Simulation summary

trigonal NiSn2Zn (P-3m1), at 2.5 gigapascals
functional: DFT-PBEsol
volume: 18.2 Å3/atom